adsorbate-free InP(110), reaction Si2H6(g) → SiH3* + SiH3* (dissociative adsorption; SiH3 goes to the In atom and SiH3 to the P atom) at two top atoms that surface each other across a trough (bare In and bare P), 1.47 nm² surface cell | RPBE//r²SCAN+rVV10 (remark: r2SCAN+rVV10 missed its lab check on barriers) | activation energy E_a measured from the adsorbed state 0.93 eV | TS energy relative to isolated reactants 1.13 eV | reverse barrier height 0.95 eV | overall activation energy (maximum energy increase from any state to any later state) 1.13 eV